First-principles data

Ru [P6$_3$/mmc], Al-F complex (substitutional Al and off-center substitutional F on two Ru sites), 3.19 Å pair in a 96-site cell, parent sites 2.65 Å apart, no host atom common to both first shells, F–Ru coordination number 3 by RPBE on rescaled r²SCAN geometries (remark: the same calculation in r2SCAN missed its lab check on indium's pairs in Cu and Ag; may include binding to the vacancy beside F; the interaction reaches far, so further shells and periodic images may matter) → binding energy (positive for attraction) 0.224 eV
molybdenum [Im3̄m], interstitial boron paired with off-centre substitutional fluorine on the molybdenum site, 108-site supercell, 3.09 Å apart, sharing 2 host neighbours, B beside 6 Mo, F beside 5 Mo by r2SCAN (remark: not checked against measurements; may include binding to the vacancy beside F; the interaction reaches far, so further shells and periodic images may matter) → binding energy (positive for attraction) 0.202 eV